First-principles data

[HSE06] (100)-oriented tetragonal Ni3Fe surface (space group P4/nmm, tetragonal), slab thickness = 3.7 Å: theoretical VBM–CBM gap = 0.0 eV
[HISS+SOC] PtAl4Ge (space group P4/mmm), (101) surface, 3.4 Å film: theoretical VBM–CBM gap = 0.0 eV